Computed values

formula  symmetry  functional  remark  result
Ga₂GeO₅  Pnnm  r2SCAN shifted to the HSE06 gap  -  refractive index at 589 nm (along a) 1.77; refractive index at 589 nm (along b) 1.78; refractive index at 589 nm (along c) 1.77
Cs₂AgCmI₆  Fm3̄m  r2SCAN+rVV10  -  net moment 0.00 μB per formula unit
Mg₁₄FeSb  P6̄m2  DFT-r2SCAN  -  nearest neighbours (Mg–Fe) 3.04 Å; nearest neighbours (Mg–Mg) 3.06 Å; nearest neighbours (Mg–Sb) 3.14 Å
Cs₁₃Nb₂In₆As₁₀  P1̄  r2SCAN+rVV10  -  magnetic moment 0.0 μB per atom
Aurivillius-phase SBTi  Cmc2₁  DFT-r2SCAN  -  nearest neighbours (Ti–O) 1.76 Å; nearest neighbours (Bi–O) 2.18 Å; nearest neighbours (Sr–O) 2.51 Å
Mn₂NbAl  Fm3̄m  DFT-r2SCAN  -  log moment slope with log volume 1.25; hydrostatic bulk modulus 100 GPa
V₃B₂  P4/mbm  DFT-r2SCAN  -  resistivity times mean free path along worst axis 16.7 ×10⁻¹⁶ Ω m²
Sr₂MnNbO₆  C2/c  r2SCAN+U  -  volume 13 Å³ per atom
NaTm(SeO₄)₂  P1̄  DFT-HSE06  4f levels left out  calculated band gap 5.6 eV
Ca₂Cu₃O₅  Cmmm  DFT-r2SCAN  -  mean Bader basin volume (Ca) 11.3 Å³; mean Bader basin volume (Cu) 11.1 Å³; mean Bader basin volume (O) 12.3 Å³
Y₈Ge₃AsS₄  R3̄m  DFT-r2SCAN  -  absorption of a small sphere in water (400 to 700 nm) 15 μm²/μm³; absorption of a small sphere in water (700 to 1350 nm) 6.3 μm²/μm³
CaGa₂Se₄ (calcium selenogallate)  Fddd  DFT-r2SCAN  -  electrons per atom (filled shells, Ga 4s) 1.0; band centre from the valence band top (filled shells, Ga 4s) -6.76 eV; electrons per atom (filled shells, Ga 4p) 1.7; electrons per atom (filled shells, Se 4p) 4.7; band centre from the valence band top (filled shells, Se 4p) -1.97 eV